Calculated properties

BaMnAgAs2 (space group I-4m2, tetragonal) was studied in r2SCAN, where its magnetic moment per atom equals 0.80 μB per atom.

NiTiVS4 (space group Cm) was studied in r2SCAN, where its magnetic moment per atom equals 0.00 μB per atom.

EuCoTeO6 (space group P-31c, trigonal) was studied in r2SCAN+U, where its magnetic moment per atom equals 0.00 μB per atom.

LiLu2IrO6 (space group P21/c, monoclinic) was studied in r2SCAN, where its magnetic moment per atom equals 0.00 μB per atom.

Within r2SCAN, FeCuZn3 (space group P21/m, monoclinic) is found to have a magnetic moment per atom of 0.00 μB per atom.

Within r2SCAN, La3ZnSi2 (space group Pnma) is found to have a magnetic moment per atom of 0.16 μB per atom.

Within r2SCAN+U+rVV10, CsPbCo2Br8 (space group R-3, rhombohedral) is found to have a magnetic moment per atom of 0.44 μB per atom.

Within r2SCAN+U+rVV10, K3NaFeCl6 (space group C2/m, monoclinic) is found to have a magnetic moment per atom of 0.00 μB per atom.

Within r2SCAN, Y2FeSn4 (space group Amm2) is found to have a magnetic moment per atom of 0.00 μB per atom.

Within r2SCAN+rVV10, RbPb2NpBr8 (space group P2/m) is found to have a magnetic moment per atom of 0.33 μB per atom.

Sc2Ni9Cu (space group P4/mmm, tetragonal) was studied in r2SCAN, where its magnetic moment per atom equals 0.27 μB per atom.

RbYCoCl6 (space group C2, monoclinic) was studied in r2SCAN+U+rVV10, where its magnetic moment per atom equals 0.33 μB per atom.

Within r2SCAN, YCo6As4 (space group P-6m2) is found to have a magnetic moment per atom of 0.00 μB per atom.

Within r2SCAN+rVV10, Na2BaPuBr8 (space group P2/m, monoclinic) is found to have a magnetic moment per atom of 0.33 μB per atom.

Y2Ru2Zn (space group Immm, orthorhombic) was studied in r2SCAN, where its magnetic moment per atom equals 0.11 μB per atom.

Ba2Ti2Fe2As4O (space group I4/mmm) was studied in r2SCAN, where its magnetic moment per atom equals 0.11 μB per atom.

Within r2SCAN+U+rVV10, MnTiF6·6H2O (space group R-3, rhombohedral) is found to have a magnetic moment per atom of 0.19 μB per atom.

Within r2SCAN, YbOs2Si2 (space group I4/mmm, tetragonal) is found to have a magnetic moment per atom of 0.00 μB per atom.

CsUZrTe5 (space group Pmma) was studied in r2SCAN+rVV10, where its magnetic moment per atom equals 0.00 μB per atom.

Ca2MnAs2 (space group Cmc21) was studied in r2SCAN, where its magnetic moment per atom equals 0.00 μB per atom.

Within r2SCAN+rVV10, Ba2CeUSe6 (space group P21/c, monoclinic) is found to have a magnetic moment per atom of 0.01 μB per atom.

Within r2SCAN, Mn2VGa (space group Fm-3m) is found to have a magnetic moment per atom of 1.11 μB per atom. When it is measured, the saturation moment per atom is 0.415 μB (L2_1).

Within r2SCAN+rVV10, Ba3GdInS6 (space group R-3c, rhombohedral) is found to have a magnetic moment per atom of 0.64 μB per atom.

Fe4Rh5Pt (space group P4/mmm) was studied in r2SCAN, where its magnetic moment per atom equals 1.92 μB per atom.